Crystal; Case; Method; Remark; Result
amorphous Si3N4 film surface with NH2 and NH site densities of 4.3 and 4.3 nm⁻², respectively; "reaction N-H* + Ru(EtCp)2 → N-Ru(EtCp)* + EtCpH (Ru(EtCp)2 = bis(ethylcyclopentadienyl)ruthenium) at a full inhibitor layer of butanoic acid (bound by nPrCOOH + NH2* → C4H7O2* + NH3; 4.3 per nm²), 1.16 nm² cell, gas at 10 Pa"; transition-state theory on HSE06-D3(BJ)//r2SCAN+rVV10; "not checked against measurements; from a constrained structure, not a true saddle; its edge-sharing tetrahedra may be unusually reactive; one patch of a glass that a learned potential made; the slab has a lower form; with estimated vibrations"; "activation energy of the reaction from the adsorbed state, from the local Arrhenius slope at 250 °C 6.42 eV; log10 of the rate constant from the adsorbed state in s⁻¹ at 250 °C -48.9; log10 of the reaction probability at 250 °C -60.4"
a-SiO2 with a surface OH coverage of 4.1 per nm²; reaction O-H* + WCl5 → O-WCl4* + HCl, 1.45 nm² cell, gas at 10 Pa; transition-state theory on r2SCAN+rVV10; "this method missed its lab check on sticking probabilities; a lower path may exist; one patch of a glass that a learned potential made; the saddle may be that of another motion; the slab has a lower form"; "activation energy of the reaction from the adsorbed state, from the local Arrhenius slope at 250 °C 0.58 eV; log10(ν / s⁻¹) of the reaction out of the adsorbed state at 250 °C 13.6; log10 of the rate constant from the adsorbed state in s⁻¹ at 250 °C 8.0; lg(k_rev/s⁻¹), T = 250 °C 11.6; log10 of the reaction probability at 250 °C -0.1"